DFT results

crystal; space group; system; theory; remark; result
CaRhAl5; P4/mmm; Na substituting for Ca, 1 in 4; r²SCAN+SOC; doubtful; density of states within about 0.4 eV of the Fermi level 0.345 states/eV per atom
FeNiB; Pnma; C dopant on a B site, 1 out of 8; hybrid DFT (HSE06); -; "density of states within about 0.4 eV of the Fermi level 0.217 states/eV per atom; spin polarisation near the Fermi level -32.05 %; net spin moment of the cell 24.21 μB; largest spin moment on one atom 3.157 μB"
K2CdSnS4 (100); I-42m; slab thickness = 15.4 Å; DFT (LDA); -; calculated smallest direct gap 2.158 eV
Ga5PAs2Sb2; I-4m2; -; SOGGA; doubtful: the gap is so narrow that the bands may be crossed or inverted; calculated band gap 0.03 eV
BSe; -; Al substituting for B in a sheet, 1 in 32; HSE03; -; electron affinity 2.81 eV
LiRaFeF6; P312; (11-20) surface, 8.0 Å film; HISS; -; largest spin moment on one atom 4.308 μB
RhSn; P-3m1; Co dopant on a Rh site, 1 out of 18; DFT (LDA); -; density of states within about 0.4 eV of the Fermi level 0.438 states/eV per atom
RbSrCl2Br; P4/mbm; -; PET-OMAD-S (machine-learned potential); -; bulk modulus 21 GPa
Sc2Te3; Immm; neutral F interstitial, 45-site supercell, μ_Te at the Te-rich limit; PET-MAD-S 1.6 (machine-learned potential); doubtful; formation energy -3.17 eV
Ti3MoNi2 (110); P4/mmm; slab thickness = 4.4 Å; hybrid DFT (HSE06); -; calculated band gap 0.00 eV
Gd3CoAlS7; P63; neutral antisite Co on the Gd sublattice, 24 atoms per supercell; PBEsol+DMFT; -; "largest lasting moment of a d shell in the paramagnet 1.155 μB; largest instantaneous moment of a d shell 1.532 μB"
infinite-layer CaCuO2; -; neutral Li interstitial, 32-atom cell, chemical potentials of the pure elements; r²SCAN+D4; -; formation energy 0.25 eV
GaScO3; R3c; -; hybrid DFT (HSE06); -; volume 10.6 Å³ per atom
WCo2Al; P4/mmm; -; DFT (PBEsol); -; elastic Debye temperature 515.9 K
Ti2Ta2C3; P-1; Sn dopant on a Ta site, 1 out of 8; r²SCAN+SOC; doubtful: it includes the strain energy of another functional's geometry; substitution energy 5.25 eV
IrB; P63/mmc; neutral H interstitial, 32-site supercell, μ_Ir at the Ir-rich limit; hybrid DFT (HSE06); doubtful: it includes the strain energy of another functional's geometry; formation energy 2.20 eV